{"formula": "orthorhombic Fe3B", "sg": "Pnma", "xc": "r2SCAN meta-GGA", "formation energy from the elements [eV per atom]": -0.10}
{"formula": "AgCrS2", "sg": "R3m", "xc": "r2SCAN meta-GGA", "4d-projected electron count per Ag site in the occupied bands": 9.8, "Ag 4d-band center vs. VBM (occupied states) [eV]": -3.48, "3d-projected electron count per Cr site in the occupied bands": 4.7, "Cr 3d-band center vs. VBM (occupied states) [eV]": -2.14, "3p-projected electron count per S site in the occupied bands": 4.8, "S 3p-band center vs. VBM (occupied states) [eV]": -3.17}
{"formula": "Ca6Au5In", "sg": "Cmmm", "xc": "r2SCAN meta-GGA", "unscreened Drude plasma energy [eV]": 4.93, "lowest principal unscreened plasma frequency [eV]": 4.29, "energy of the lowest-lying plasmon [eV]": 10.85, "Q_LSP (−ε′/ε″) at 633 nm": 1.8, "solar absorptivity of the opaque material [%]": 29, "visible transmittance T_vis at a film thickness of 10 nm [%]": 62}
{"formula": "NiHf2S4", "sg": "Fd-3m", "xc": "r2SCAN meta-GGA", "nearest-neighbour bond length d(Ni–S) [angstrom]": 2.21, "nearest-neighbour bond length d(Hf–S) [angstrom]": 2.55}